| compound | system | functional | remark | deformation energy of the substrate [eV] | deformation energy of the adsorbate [eV] | interaction energy between the deformed adsorbate and the deformed surface [eV] | dispersion component of the adsorption energy from the nonlocal correlation functional [eV] | zero-point energy change upon adsorption (ΔZPE) [eV] | maximum harmonic frequency of the adsorbate [cm^-1] |
|---|---|---|---|---|---|---|---|---|---|
| HfCl₄ adsorbed on monolayer WSe₂ (freestanding) | not dissociated, surface concentration 0.66E14 cm-2 | r2SCAN+rVV10 | - | 0.00 | 0.01 | -0.46 | -0.35 | 0.01 | 396 |
| H2S adsorbed on fluorinated monoclinic HfO2(001), with 7.6 bridging F per nm² | coverage 0.95 per nm², intact | r2SCAN+rVV10 | one of several forms of this termination; the surface is metastable, as it has a lower form | 0.19 | 0.01 | -1.13 | -0.20 | 0.09 | 2678 |